DFT results

Crystal & Space group & System & Theory & Remark & Result \\
\hline
β-ZrF$_{4}$ ($\bar{1}$11) surface & - & ligand transfer F* + Sn(acac)2 → acac* + SnF(acac), which hands acac to a top Zr atom (originally bonded to 6 F), in-plane supercell area: 1.80 nm2 & ωB97M-V//r2SCAN+rVV10 & not checked against measurements & reaction energy ΔE = E(separated products) − E(separated reactants) -0.62 eV; reaction energy before product desorption, relative to the separated reactants -2.03 eV; energy change on desorption of the gaseous product 1.40 eV \\
CaF2 & Fm-3m & Cu migration by the vacancy mechanism, path: the lowest for long-range travel, on Ca's site, paired with a vacancy of Ca, charge -2 & HSE & a rival form or path lies close; the supercell may bias an open shell's anisotropy; not checked against measurements & lowest eigenvalue of the saddle-point elastic dipole tensor relative to the orientation-averaged ground state (positive for lattice expansion) -0.9 eV; middle principal value of the elastic dipole difference between the transition state and the orientational average of the ground state, positive for expansion 5.5 eV; largest principal value of the saddle-point elastic dipole tensor relative to the orientationally averaged ground-state dipole tensor (positive for lattice expansion) 13.8 eV \\
reaction Ti(CH3NCH2)(N(CH3)2)3* → Ti(N(CH3)2)3* + CH3NCH2* on Si-terminated TiSi(210) (axes b < c < a) & - & - & harmonic transition-state theory on rev-vdW-DF2 & this method missed its lab check on barriers; the barrier may be too low, as DFT didn't follow the whole path & base-10 logarithm of the forward reaction rate constant in s⁻¹ at 200 °C 8.2; base-10 logarithm of the forward reaction rate constant in s⁻¹ at 300 °C 9.3; base-10 logarithm of the forward reaction rate constant in s⁻¹ at 400 °C 10.1; log10 of the reverse rate coefficient in s⁻¹ per surface site at 300 °C, for unit coverages of the reacting species 1.2 \\
the reactant complex of the gas-phase ligand exchange MoO2I2 + SiH3N(CH3)2 → MoO2(N(CH3)2)I + SiH3I & - & singlet & ωB97X-D3(BJ) & - & r(Si–I) for the bond made in the reaction 3.39 Å; Mayer bond order of the Si–I bond formed in the reaction 0.07 \\
HBr on the bare MgO(100) surface & - & coverage 0.71 per nm², reacted: split into Br (on Mg) and H (on O), 1 Br-H bond opened & RPBE-D3//r2SCAN+rVV10 & not checked against measurements; other products may be lower & reactive adsorption energy relative to the gas-phase molecule (negative = exothermic) -1.46 eV \\
F-substituted, OH-terminated amorphous InGaZnO$_{4}$ (rearranged, 1.7 OH nm⁻² replaced) & - & in-plane supercell area: 1.16 nm2 & r2SCAN+rVV10 & from a provisional projection; one patch of a glass that a learned potential made & mean F-Ga ICOHP for added fluorine bonded to 1 Ga -6.81 eV; mean F-Ga bond order (ICOBI) for added F bonded to 1 Ga 0.64 \\
isolated slab of 6 cation layers cleaved from bulk rutile SnO$_{2}$ (P42/mnm) along the (101) plane & - & surface loading of 1 NH$_{3}$ for every 27 Å² of each face & LDA on r2SCAN+rVV10 geometries & not checked against measurements & γ$_{surf}$ (mean of both faces, relative to the crystal and free NH3 at 0 K) 0.54 J m-2; excess energy over bulk rutile (space group P42/mnm) and isolated NH$_{3}$ at 0 K 153.6 meV per cation; adsorption energy per NH$_{3}$ relative to the bare film (negative if favorable) -2.133 eV \\
clean Ru(0001) surface & - & (1-ethyl-1,4-cyclohexadiene)(ethylbenzene)ruthenium adsorbed on a full inhibitor layer of bis(dimethylamino)dimethylsilane (bound by SiMe2(NMe2)2 → SiC6H17N2* + ½ H2; 1.9 per nm²), less one molecule per cell,, 1.57 nm² periodic slab model & rev-vdW-DF2//r2SCAN+rVV10 & not checked against measurements & non-dissociative adsorption energy (negative if bound) -1.20 eV \\